Simulation summary

Task: estimate the HSE06 result for Zr substituting for Hf in Hf4SiP (space group P4/mcc) (1 in 16).
Answer: substitution energy -0.14 eV

Q: What does LDA give for Ca3PbH2 (110) (space group No. 63) (20.8 Å thick film)?
A: The E_vac − E_VBM is 3.07 eV.

Task: estimate the BEEF-vdW result for a film, in (001) orientation, of TiCo (thickness t ≈ 8 Å).
Answer: N(E) within ~0.2 eV of EF 0.909 states/eV per atom

Q: What does r²SCAN give for a (010) film of Sc6SiSe5 (about 12 Å thick ({110} on the underlying cubic axes), with Fe for the outermost Sc)?
A: The WF is 4.63 eV.